First-principles data

Crystal; Functional; Remark; Result
hydrogen interstitial in a-In2O3; HSE06 (relaxed in HSE06); "a learned potential made the glass; not checked against measurements; the RPA puts such levels lower in energy"; standard deviation over samples of the transition level (+1/-1, between each charge's most stable site, counting only the hydride at -1) 0.12 eV
interstitial hydrogen in amorphous InGaZnO4 quenched at 3 K/ps; HISS; "a learned potential made the glass; not checked against measurements; some of its traps are shallow in r2SCAN, and may ionise in a larger cell"; standard deviation over samples of the transition level (+1/-1, between each charge's most stable site) 0.14 eV
interstitial H in amorphous In-Ga-Zn oxide (In:Ga:Zn = 2:2:1); HISS; "a learned potential made the glass; not checked against measurements"; standard deviation over samples of the transition level (+1/-1, between each charge's most stable site, counting only the hydride at -1) 0.12 eV
interstitial hydrogen in amorphous indium gallium zinc oxide (In:Ga:Zn = 3:1:2); r2SCAN meta-GGA; "a learned potential made the glass; not checked against measurements; the RPA puts such levels lower in energy; some of its traps are shallow in r2SCAN, and may ionise in a larger cell"; standard deviation over samples of the transition level (+1/-1, between each charge's most stable site) 0.16 eV
interstitial H in amorphous In-Zn oxide (In:Zn = 1:5); r2SCAN meta-GGA; "a learned potential made the glass; not checked against measurements; the RPA puts such levels lower in energy; some of its traps are shallow in r2SCAN, and may ionise in a larger cell"; standard deviation over samples of the transition level (+1/-1, between each charge's most stable site) 0.22 eV
interstitial hydrogen in amorphous indium gallium zinc oxide (In:Ga:Zn = 1:3:2); DD-PBE0; "a learned potential made the glass; not checked against measurements"; standard deviation over samples of the transition level (+1/-1, between each charge's most stable site, counting only the hydride at -1) 0.15 eV
interstitial hydrogen in amorphous indium gallium zinc oxide (In:Ga:Zn = 3:2:1); HSE06 (relaxed in HSE06); "a learned potential made the glass; not checked against measurements; the RPA puts such levels lower in energy"; standard deviation over samples of the transition level (+1/-1, between each charge's most stable site, counting only the hydride at -1) 0.14 eV
oxygen vacancy (V_O) in amorphous indium gallium zinc oxide with In:Ga:Zn = 3:1:1; HISS; "a learned potential made the glass; not checked against measurements; some of its traps are shallow in r2SCAN, and may ionise in a larger cell"; standard deviation over samples of the transition level (+2/0, between each charge's most stable site) 0.25 eV